{"formula": "Sr2GaGeN", "sg": "No. 11", "xc": "r2SCAN", "mean atomic volume [Å³/atom]": 23.4}
{"formula": "RbInTe2", "sg": "I4/mcm", "xc": "r2SCAN", "density ρ [g/cc]": 5.06, "E_hull (compound itself excluded from the hull) [meV per atom]": -65, "E_coh [eV/atom]": 2.83}
{"formula": "NaInSn2", "sg": "P212121", "xc": "r2SCAN", "lattice thermal conductivity along the most conductive direction at 300 K (BTE, r2SCAN) [W m-1 K-1]": 1.05}
{"formula": "Nb3Cr3N", "sg": "No. 227", "xc": "PBEsol", "density ρ [g/cc]": 8.14, "E_hull (compound itself excluded from the hull) [meV per atom]": 15, "density of states at the Fermi level [per eV per atom]": 1.11}